First-principles data

## Ga3PAs2 (P3m1, No. 156), under +0.5% of biaxial strain in the (0001) plane ({111} on the underlying cubic axes)
DFT (PBEsol) results
computed largest spacing between adjacent energy levels near the Fermi level: 0.423 eV
computed gap between the highest occupied and lowest unoccupied levels: 0.423 eV